First-principles data

G0W0@ωB97X-D3(BJ)//ωB97X-D3(BJ) gives gaseous Si(NMe2)2(NEtMe) (name: bis(dimethylamido)(ethylmethylamido)silicon) (remark: not checked against measurements) a binding energy of the occupied level numbered 7 from the HOMO, degenerate sets counted once of 12.1 eV, a binding energy of the occupied level numbered 8 from the HOMO, degenerate sets counted once of 12.4 eV, a binding energy of the occupied level numbered 9 from the HOMO, degenerate sets counted once of 12.9 eV, a binding energy of the occupied level numbered 10 from the HOMO, degenerate sets counted once of 13.2 eV, a binding energy of the occupied level numbered 11 from the HOMO, degenerate sets counted once of 13.4 eV and a binding energy of the occupied level numbered 12 from the HOMO, degenerate sets counted once of 13.8 eV. r²SCAN on HSE06 geometries gives Si on Al's site next to a vacancy of Al in wurtzite AlN in P63mc (charge +1, spin 3/2, about C1 symmetry, nucleus: Al with 4 N at 1.87 to 1.89 Å, 1.87 Å from the atom with the most spin) (remark: the ground state is unsure) a net spin within the atom's Voronoi cell of -0.001 electrons.